crystal & space group & functional & result \\
\hline
NiTiWO6 & P-31c & r2SCAN+U & size of the O NMR quadrupolar coupling C$_{Q}$ 2.12 MHz; highest NQR transition frequency for O 0.592 MHz \\
Ba$_{2}$Pd$_{3}$Sn & R-3m, no. 166 & r2SCAN meta-GGA & size of the Pd NMR quadrupolar coupling C$_{Q}$ 124 MHz; highest NQR transition frequency for Pd 36.4 MHz; electric field gradient (EFG) V$_{zz}$ at tin nuclei 8.58 ×10²¹ V/m²; quadrupole asymmetry parameter for tin 0.00 \\
NaBaPaO$_{4}$ & Imma, no. 74 & r2SCAN meta-GGA & size of the Ba NMR quadrupolar coupling C$_{Q}$ 28.4 MHz; highest NQR transition frequency for Ba 14.3 MHz; electric field gradient (EFG) V$_{zz}$ at protactinium nuclei 56.7 ×10²¹ V/m²; quadrupole asymmetry parameter for protactinium 0.70 \\
MgCoSnO$_{4}$ & Imma, no. 74 & r2SCAN+U & size of the Co NMR quadrupolar coupling C$_{Q}$ 107 MHz; highest NQR transition frequency for Co 21.5 MHz; electric field gradient (EFG) V$_{zz}$ at tin nuclei -9.07 ×10²¹ V/m²; quadrupole asymmetry parameter for tin 0.70 \\
Sr2Au4Ga3Ge & P-4m2 & r2SCAN meta-GGA & size of the Ge NMR quadrupolar coupling C$_{Q}$ 31.3 MHz; highest NQR transition frequency for Ge 5.22 MHz \\
AlNpO3 & R-3c & r2SCAN+U & size of the O NMR quadrupolar coupling C$_{Q}$ 0.841 MHz; highest NQR transition frequency for O 0.248 MHz \\
Fr2NbBr4Cl2 & I4/mmm & r2SCAN+rVV10 & size of the Cl NMR quadrupolar coupling C$_{Q}$ 11.3 MHz; highest NQR transition frequency for Cl 5.65 MHz \\
KNiInF$_{6}$ & P-31c, no. 163 & r2SCAN+U & size of the In NMR quadrupolar coupling C$_{Q}$ 86.3 MHz; highest NQR transition frequency for In 14.4 MHz; electric field gradient (EFG) V$_{zz}$ at nickel nuclei 0.40 ×10²¹ V/m²; quadrupole asymmetry parameter for nickel 0.00; size of the Ni NMR quadrupolar coupling C$_{Q}$ 1.56 MHz; highest NQR transition frequency for Ni 0.778 MHz \\
FrAgThTe$_{3}$ & Cmcm, no. 63 & r2SCAN+rVV10 & size of the Th NMR quadrupolar coupling C$_{Q}$ 616 MHz; highest NQR transition frequency for Th 184 MHz \\
MgPt$_{3}$Ga$_{3}$ & R-3, no. 148 & r2SCAN meta-GGA & size of the Ga NMR quadrupolar coupling C$_{Q}$ 32.4 MHz; highest NQR transition frequency for Ga 17.0 MHz \\
ZnMnF$_{5}$ & P2$_{1}$/c, no. 14 & r2SCAN+U & size of the Mn NMR quadrupolar coupling C$_{Q}$ 42.4 MHz; highest NQR transition frequency for Mn 12.6 MHz \\
RbKGeI$_{4}$ & I4mm, no. 107 & r2SCAN+rVV10 & size of the K NMR quadrupolar coupling C$_{Q}$ 0.977 MHz; highest NQR transition frequency for K 0.489 MHz; electric field gradient (EFG) V$_{zz}$ at germanium nuclei 1.37 ×10²¹ V/m²; quadrupole asymmetry parameter for germanium 0.00; size of the Ge NMR quadrupolar coupling C$_{Q}$ 6.51 MHz; highest NQR transition frequency for Ge 1.09 MHz \\
lithium tetrachlorocuprate & C2/m, no. 12 & r2SCAN+U & size of the Cu NMR quadrupolar coupling C$_{Q}$ 82.8 MHz; highest NQR transition frequency for Cu 41.5 MHz \\
Zn$_{2}$MnTaO$_{6}$ & P1, no. 1 & r2SCAN+U & size of the Ta NMR quadrupolar coupling C$_{Q}$ 1207 MHz; highest NQR transition frequency for Ta 257 MHz \\
Ba₂F₈Ru & C2/m & r2SCAN meta-GGA & size of the Ru NMR quadrupolar coupling C$_{Q}$ 183 MHz; highest NQR transition frequency for Ru 54.8 MHz \\
β-K$_{2}$Hg$_{3}$Ge$_{2}$S$_{8}$ & - & r2SCAN+rVV10 & size of the Ge NMR quadrupolar coupling C$_{Q}$ 17.2 MHz; highest NQR transition frequency for Ge 2.68 MHz \\
V4Ru4Pt5 & I4/m & r2SCAN meta-GGA & size of the Ru NMR quadrupolar coupling C$_{Q}$ 26.4 MHz; highest NQR transition frequency for Ru 7.36 MHz \\
BaSrPtGa & R3m, no. 160 & r2SCAN+rVV10 & size of the Sr NMR quadrupolar coupling C$_{Q}$ 3.13 MHz; highest NQR transition frequency for Sr 0.522 MHz; electric field gradient (EFG) V$_{zz}$ at gallium nuclei 10.8 ×10²¹ V/m²; quadrupole asymmetry parameter for gallium 0.00; size of the Ga NMR quadrupolar coupling C$_{Q}$ 44.6 MHz; highest NQR transition frequency for Ga 22.3 MHz \\
SrPd$_{4}$GaSn$_{2}$ & R-3m, no. 166 & r2SCAN meta-GGA & size of the Ga NMR quadrupolar coupling C$_{Q}$ 9.99 MHz; highest NQR transition frequency for Ga 4.99 MHz; electric field gradient (EFG) V$_{zz}$ at tin nuclei 9.38 ×10²¹ V/m²; quadrupole asymmetry parameter for tin 0.00 \\
C$_{16}$H$_{24}$Mn$_{2}$N$_{2}$O$_{10}$ & P-1, no. 2 & r2SCAN+rVV10 & size of the Mn NMR quadrupolar coupling C$_{Q}$ 46.9 MHz; highest NQR transition frequency for Mn 14.1 MHz \\
BaIn4Ga3 & P4/mmm & r2SCAN meta-GGA & size of the In NMR quadrupolar coupling C$_{Q}$ 120 MHz; highest NQR transition frequency for In 20.0 MHz \\
La2SbN & P4/nmm & r2SCAN+rVV10 & size of the N NMR quadrupolar coupling C$_{Q}$ 0.653 MHz; highest NQR transition frequency for N 0.490 MHz \\
BaNdCo$_{2}$O$_{5}$ & P4/mmm, no. 123 & r2SCAN+U & size of the Co NMR quadrupolar coupling C$_{Q}$ 49.9 MHz; highest NQR transition frequency for Co 10.7 MHz \\
Cm$_{2}$MoN$_{4}$ & Fddd, no. 70 & r2SCAN meta-GGA & size of the N NMR quadrupolar coupling C$_{Q}$ 0.909 MHz; highest NQR transition frequency for N 0.894 MHz \\
HfTiNb$_{2}$C$_{4}$ & P2/m, no. 10 & r2SCAN meta-GGA & size of the Ti NMR quadrupolar coupling C$_{Q}$ 4.83 MHz; highest NQR transition frequency for Ti 0.944 MHz \\
MnPtCr$_{2}$O$_{8}$ & Cmmm, no. 65 & r2SCAN+U & size of the Cr NMR quadrupolar coupling C$_{Q}$ 16.0 MHz; highest NQR transition frequency for Cr 8.45 MHz \\
CaNiGe$_{2}$ & Cmcm, no. 63 & r2SCAN meta-GGA & size of the Ni NMR quadrupolar coupling C$_{Q}$ 10.1 MHz; highest NQR transition frequency for Ni 5.73 MHz \\
Ba2SrSi6O12N2 & P-3 & r2SCAN meta-GGA & size of the Sr NMR quadrupolar coupling C$_{Q}$ 78.1 MHz; highest NQR transition frequency for Sr 13.0 MHz; electric field gradient (EFG) V$_{zz}$ at silicon nuclei -3.63 ×10²¹ V/m²; quadrupole asymmetry parameter for silicon 0.59; electric field gradient (EFG) V$_{zz}$ at nitrogen nuclei -3.14 ×10²¹ V/m²; quadrupole asymmetry parameter for nitrogen 0.00 \\
LaRu2B6 & Immm & r2SCAN meta-GGA & size of the Ru NMR quadrupolar coupling C$_{Q}$ 43.2 MHz; highest NQR transition frequency for Ru 11.6 MHz \\
Ca$_{4}$BiAsN & I4mm, no. 107 & r2SCAN+rVV10 & size of the As NMR quadrupolar coupling C$_{Q}$ 2.98 MHz; highest NQR transition frequency for As 1.49 MHz; electric field gradient (EFG) V$_{zz}$ at nitrogen nuclei 1.60 ×10²¹ V/m²; quadrupole asymmetry parameter for nitrogen 0.00; size of the N NMR quadrupolar coupling C$_{Q}$ 0.790 MHz; highest NQR transition frequency for N 0.593 MHz \\
RbAuGeSe$_{3}$ & C2/m, no. 12 & r2SCAN+rVV10 & size of the Ge NMR quadrupolar coupling C$_{Q}$ 25.4 MHz; highest NQR transition frequency for Ge 3.89 MHz \\
vanadium antimonide & Pnma, no. 62 & r2SCAN meta-GGA & size of the Sb NMR quadrupolar coupling C$_{Q}$ 209 MHz; highest NQR transition frequency for Sb 56.1 MHz \\